First-principles data

* InGa2P2Sb (P3m1), (11-20) surface, 4.1 Å film: PET-OMAD-S (machine-learned potential) surface energy 0.43 J/m²
* calcite-type zinc(II) carbonate, neutral missing Zn atom, 40 atoms/cell: LDA (remark: doubtful: the moment doesn't fit the electron count, so bands are partly filled on this k-mesh) theoretical widest gap near the Fermi level 3.826 eV, theoretical gap between filled and empty levels 0.000 eV
* GeSb$_2$Se$_2$Te$_2$ (No. 160), nanosheet, 1-layer: r2SCAN (remark: doubtful) electron affinity 4.50 eV
* KNbO3 (P4mm), Sr substituting for K, 1 in 8: PBEsol (remark: doubtful) substitution energy -2.60 eV
* cubic palladium diselenide, (001) slab, t$_{film}$ = 12.4 Å: LDA (remark: doubtful) density of states within about 0.2 eV of the Fermi level 0.479 states/eV per atom
* Na$_4$HgP$_2$ (No. 166), Si incorporated on the P sublattice, 1-in-8 replacement: r2SCAN net spin moment of the cell 1 μB, largest spin moment on one atom 0.197 μB
* YBiSSe$_2$ (No. 160), nanosheet, 1-layer: LDA cleavage energy 0.28 J/m²
* silicon ditelluride (SiTe$_2$), In incorporated on the Si sublattice in a sheet, doped with 14.3% indium: PBE work function 4.85 eV